DFT results

monoclinic NaLaMgTeO₆ (P2₁) | PBEsol | ρ 5.61 g/cc | E_compound − E_competing phases -13 meV per atom
monoclinic MnSc₂Se₂S₂ (Cm) | r²SCAN | ρ 4.03 g/cc | E_compound − E_competing phases 32 meV per atom | energy of cohesion 4.94 eV atom⁻¹
alpha-diarsenic triselenide | r2SCAN+rVV10 | ρ 4.91 g/cc | E_compound − E_competing phases -34 meV per atom | energy of cohesion 2.98 eV atom⁻¹; vs observed: density = 4.85 g/cm³ (monoclinic, single crystal, 293 K); As2Se3 (phase not stated): cohesive energy = 2.93 eV per atom (heats of formation)
C15 TiFe2 (Fd-3m) | r²SCAN | ρ 6.66 g/cc | E_compound − E_competing phases -64 meV per atom | energy of cohesion 4.89 eV atom⁻¹ | DOS(EF) 0.70 per eV per atom
orthorhombic NiIn₂ (Fddd) | r²SCAN | ρ 8.74 g/cc | E_compound − E_competing phases 35 meV per atom | energy of cohesion 3.31 eV atom⁻¹ | DOS(EF) 0.36 per eV per atom
triclinic Mn₂AuInTe₂O₁₂ (P1̄) | r2SCAN+U | ρ 6.39 g/cc
monoclinic ordered In₀.₅Ga₁.₅S₃ (Pc) | r2SCAN+rVV10 | ρ 3.78 g/cc | E_compound − E_competing phases 25 meV per atom | energy of cohesion 3.80 eV atom⁻¹
orthorhombic CrMnB₈ (P2₁2₁2) | r²SCAN | ρ 4.43 g/cc | E_compound − E_competing phases 1 meV per atom | energy of cohesion 5.85 eV atom⁻¹ | DOS(EF) 0.08 per eV per atom
orthorhombic BaSiN₂ (Cmce) | r2SCAN+rVV10 | ρ 5.33 g/cc | E_compound − E_competing phases -134 meV per atom | energy of cohesion 5.61 eV atom⁻¹
monoclinic SrIrO₄ (P2₁/c) | r²SCAN | ρ 6.48 g/cc | energy of cohesion 5.03 eV atom⁻¹
triclinic CoGa₅O₉ (P1̄) | r²SCAN | ρ 5.96 g/cc | E_compound − E_competing phases 23 meV per atom | energy of cohesion 4.90 eV atom⁻¹
orthorhombic VRu₆Ir₂ (Cmcm) | r²SCAN | ρ 14.15 g/cc | E_compound − E_competing phases 39 meV per atom | energy of cohesion 6.45 eV atom⁻¹ | DOS(EF) 0.75 per eV per atom
B2 TiTc | PBEsol | ρ 8.38 g/cc | DOS(EF) 0.79 per eV per atom
tetragonal LiAlTa₂WO₁₀ (P4̄2₁m) | r²SCAN | ρ 7.52 g/cc | E_compound − E_competing phases 20 meV per atom | energy of cohesion 6.70 eV atom⁻¹
monoclinic Al₃SbTe₃ (Pc) | r2SCAN+rVV10 | ρ 4.47 g/cc | E_compound − E_competing phases -1 meV per atom | energy of cohesion 3.51 eV atom⁻¹
monoclinic Ga₃O₄F (C2/m) | rev-vdW-DF2 | ρ 5.57 g/cc | E_compound − E_competing phases 25 meV per atom